## gas-phase dissociative electron attachment e⁻ + AlMe2(iBu) → AlMe2⁻ + iBu
B2GP-PLYP-D3(BJ)//ωB97X-D3(BJ) results
remark: not checked against measurements
thermochemical threshold energy at 0 K: 2.50 eV

## Si–N bond cleavage by aqueous HF2⁻ in the silicon nitride cluster model Si(NHSiH3)2(NH2)-NHSiH3, 3 further explicit waters, etchant at 1 mol/L, associative path
r²SCAN-D4/SMD//B3LYP-D4 results
remark: this method missed its lab check
Gibbs energy of the reactant complex relative to the separated reactants (25 °C): 10.3 kJ/mol
Gibbs energy of the first transition state relative to the separated reactants (Si-F forms, 25 °C): 26.8 kJ/mol
Gibbs energy of the first intermediate relative to the separated reactants (adduct, 25 °C): -39.9 kJ/mol
Gibbs energy of the second transition state relative to the separated reactants (2 H transfers, 25 °C): 28.3 kJ/mol
Gibbs energy of the second intermediate relative to the separated reactants (adduct, 25 °C): 30.2 kJ/mol
Gibbs energy of the third intermediate relative to the separated reactants (adduct, 25 °C): 3.2 kJ/mol

## (101)-oriented alpha-cristobalite SiO2 with 4.9 Q3 Si-OH surface sites per nm², gain peak (mostly the bend of OH bonded to Si) in the infrared difference spectrum (after less before, reacting groups only, field normal to the surface, 20 cm-1 line width) of the step O-HfCl3* + NH3 → O-HfCl2(NH2)* + HCl (earlier: HfCl4 binds at O-H and loses Cl as HCl), 1.6 nm² cell
r²SCAN+rVV10 results
remark: not checked against measurements; the product may have lower forms
infrared intensity gained (per cell, as that of one line of the same height): 13 km/mol

## Sb_Sn in free-standing puckered monolayer SnSe
rev-vdW-DF2 results
remark: the same atoms are lower as another defect; an unsure charge correction; its spin or shape changed in this method; such values missed their lab check
transition level above valence band (-1/-2): 1.70 eV
transition level below conduction band (-1/-2): -0.68 eV
transition level relative to the vacuum level (-1/-2): -2.84 eV

## wurtzite GaN (space group P63mc), Fe on Ga's site, charge 0, spin 5/2, about C3v symmetry, nucleus: Ga with 4 N at 1.94 to 1.95 Å, 3.19 Å from the atom with the most spin, mean of 6 alike
PBEsol on HSE06 geometries results
remark: the isotropic part lacks core polarization
isotropic ⁶⁹Ga hyperfine coupling a: 10.0 MHz
axial ⁶⁹Ga hyperfine coupling b (A∥ = a + 2b): 1.18 MHz

## amorphous Al2O3 surface bearing 7.2 OH groups per nm², reaction O-H* + MoCl5 → O-MoCl4* + HCl at a full inhibitor layer of hexanethiol (bound by HexSH + OH* → C6H13S* + H2O; 4.5 per nm²), less one molecule per cell,, 1.11 nm² cell
optB88-vdW//r²SCAN+rVV10 results
remark: not checked against measurements; one patch of a glass that a learned potential made; the slab has a lower form
transition-state energy (relative to the separated reactants): 0.52 eV
activation barrier (from the adsorbed state): 1.57 eV
shift of the transition-state energy by the inhibitor (inhibited less uninhibited surface, each at its best site): 1.75 eV
reaction energy (from the separated reactants to the adsorbed products): -0.48 eV
reaction energy (from the separated reactants to the separated products): -0.11 eV

## amorphous Si36N22C28H54 (SiCN:H, [H] = 39 at.%), one H2 molecule, at one cell's bottleneck, centred 2.11 Å from the nearest atom of the undisturbed glass, closest contact H to H 1.90 Å
r²SCAN on r²SCAN+rVV10 geometries results
remark: not checked against measurements; the glass is a bond-switching model; what the saddle joins is unconfirmed; the top is approximate, as no saddle converged
barrier to permeation (highest point of the easiest path through the glass, relative to the free gas): 0.16 eV
barrier to diffusion (highest point of the easiest path through the glass, relative to the lowest site): 0.17 eV

## amorphous InGaZnO4 with a low mass density of 5.24 g cm⁻³, Zn atom (bonded to 4 O at 1.90 to 2.06 Å), defect-free, quenched sample 5
r²SCAN with semicore states results
remark: such values missed their lab check; a learned potential made the glass
quadrupole coupling C_Q of ⁶⁷Zn: -23.1 MHz

## (-111)-oriented monoclinic HfO2 with a bare surface, band of the symmetric Si-C stretch of CH3 bonded to Si (one mode per cell) at the reacting site after the step SiMe3(NMe2) → SiMe3* + NMe2*, 1.3 nm² cell
r²SCAN+rVV10 results
remark: not checked against measurements; the product may have lower forms
infrared intensity (per cell, field normal to the surface): 0.2 km/mol

## amorphous 5:1:6 indium-gallium-zinc oxide, O atom (bonded to 2 In and 2 Zn; 3.37 Å from the defect) at interstitial H (charge -1; as a hydroxyl; nearest metals Zn at 2.3 Å, Zn at 2.4 Å, In at 2.7 Å, In at 2.7 Å and In at 3.1 Å)
r²SCAN results
remark: such values missed their lab check; a learned potential made the glass; metals trap two of the electrons, and in HSE06 such forms are almost never as stable as charge +1; includes a lasting rearrangement of the glass
quadrupole coupling C_Q of ¹⁷O: -1.54 MHz
field-gradient asymmetry η: 0.55

## bare Ru(0001) surface, reaction Ru(EtCp)(NC4H4) → C11H12NRu* + H* (by C-H scission; Ru(EtCp)(NC4H4) = (ethylcyclopentadienyl)(pyrrolyl)ruthenium), 1.01 nm² cell
optB88-vdW//r²SCAN+rVV10 results
remark: r2SCAN+rVV10 missed its lab check on barriers; crowded by its periodic images; the adsorbed molecule has a nearly broken bond
activation barrier (from the adsorbed state): 0.95 eV

## amorphous 3:1:2 indium-gallium-zinc oxide, In atom (bonded to 5 O; to 6 O without the defect; 2.06 Å from the defect) at an O vacancy (charge +2; the missing O was bonded to 1 In, 2 Ga and 1 Zn; nearest metals Zn at 2.0 Å, In at 2.1 Å, Ga at 2.2 Å, Ga at 2.3 Å and In at 3.7 Å)
r²SCAN results
remark: such values missed their lab check, which had only other elements; a learned potential made the glass; includes a lasting rearrangement of the glass
quadrupole coupling C_Q of ¹¹⁵In: -329 MHz
field-gradient asymmetry η: 0.20

## GaF3(01-12) (5-fold-coordinated site), reaction Ga* + 3 F* + C2H6(g) → Ga vacancy + GaF2(C2H5)(g) + HF(g) at a top Ga atom (originally bonded to 5 F), 2.01 nm² cell
RPBE//r²SCAN+rVV10 results
remark: r2SCAN+rVV10 missed its lab check on which materials etch
overall reaction energy per atom removed: 2.83 eV

## the gas-phase ion-pair formation e⁻ + SnF4(thf) → SnF4⁻ + THF⁺ + e⁻, thf: tetrahydrofuran
PBE0-D3(BJ)//ωB97X-D3(BJ) results
remark: not checked against measurements
thermochemical threshold energy at 0 K: 7.55 eV

## two-atom system of uncharged Sn and Ba in free space, lowest electronic state found, spin-unrestricted
scalar-relativistic r²SCAN results
net number of unpaired spins (2.6 Å apart): 2
net number of unpaired spins (2.8 Å apart): 2

## gaseous Ge(NH2), name: amidogermanium
B2GP-PLYP-D3(BJ)//ωB97X-D3(BJ) results
remark: not checked against measurements
vertical ionization energy: 6.85 eV
adiabatic ionization energy: 6.81 eV
adiabatic electron affinity: 0.16 eV
anion vertical detachment energy: 0.46 eV